Simulation summary

crystal & symmetry & theory & bulk modulus [GPa] \\
\hline
monoclinic VTaS$_{4}$ & #13 & DFT (PBEsol) & 90 \\